* Al(111) with Ag in a quarter of its top layer: RPBE (remark: the added element's arrangement is assumed) work function Φ 3.95 eV
* Co (5 5 7) in Fm-3m, No. 225, unreconstructed, vicinal to (111): DFT (PBEsol) (remark: not checked against measurements) work function Φ 4.90 eV [experimental value: Co (fcc, Fm-3m): work function = 5 eV]
* Mo in Im-3m, No. 229, cleavage through a sheet of Sn on Mo sites in the (100) plane, 2.52 Sn per nm² or 1 per 4 primitive cells of the plane, neutral cell, cut between atomic planes 1.58 Å apart, with Sn on the relaxed surface after cleaving: r2SCAN meta-GGA (remark: r2SCAN probably overstates the clean faces' magnetism) work function Φ (of the face with Sn) 3.82 eV